First-principles data

DFT-LDA run on Mg3Ir2PdIn3, (10-10) film, about 13 Å thick (on the ordered crystal's own axes) finished: D(E) averaged from about 0.2 eV below to about 0.2 eV above EF = 0.413 states/eV per atom